Calculations on the CH₃CH₂OH* → CH₂CH₂OH* + H* step on the (111) facet of Rh precovered with 1.3 hfac per nm² (1.57 nm² cell, hfac: hexafluoroacetylacetonate) with RPBE//rev-vdW-DF2 (remark: the clean surface's cell may differ in width) yield an energy of the transition state less that on the clean surface, both relative to the gas of -0.25 eV.

With PBEsol ΔSCF on r2SCAN+rVV10 geometries, we obtain for a surface O atom (bonded to H and Si, and to Hf of the adsorbate; donating an H bond to O; 2.7 Å below the adsorbate-free surface's top heavy atom; one of 2 alike) beside intact adsorbed HfI4 on a-SiO₂ capped with 2.1 trimethylsiloxy and 2.1 OH groups per nm² (coverage 0.69 per nm²) (remark: its lab check passed, but had no case like this; one small patch, and a learned potential made the glass; the surface is metastable, as it has a lower form) a core-level O 1s binding energy (from the vacuum level of the adsorbate-free surface, calibrated to one measured line) of 537.94 eV and a core-level O 1s binding-energy shift (relative to the substrate's own line) of 0.40 eV.